First-principles data

Within DFT-r2SCAN, Y2LuScS6 [C2/m] is found to have an average distance from Lu to its 6 nearest neighbors of 2.656 Å and an average distance from Sc to its 6 nearest neighbors of 2.582 Å.

Lu5ScIrO12 [P1] was studied in DFT-HSE06, where its average distance from Lu to its 6 nearest neighbors equals 2.244 Å.